First-principles data

Compound & Symmetry & System & Method & Result \\
\hline
Sr$_{2}$Ni$_{3}$Sn$_{5}$ & No. 72 & - & DFT-r2SCAN & density ρ 7.06 g/cc; energy above the lowest-energy combination of other phases 37 meV/atom; cohesive energy per atom 3.81 eV/atom; total density of states (TDOS) at E$_{F}$ 0.42 per eV per atom \\
LaBi$_{3}$S$_{6}$ & No. 11 & light: 520, lifetime: 1, gap: HSE06, bands: semilocal & HSE06, with r2SCAN's spin-orbit correction & calculated bandgap of the PV cell absorber 1.30 eV \\
MnNiAl$_{2}$ & No. 123 & - & DFT-r2SCAN & K$_{0}$ 111 GPa \\
Li2Ca4Si4O13 & P-1 & - & DFT-r2SCAN & density ρ 2.90 g/cc; energy above the lowest-energy combination of other phases 4 meV/atom; cohesive energy per atom 6.06 eV/atom \\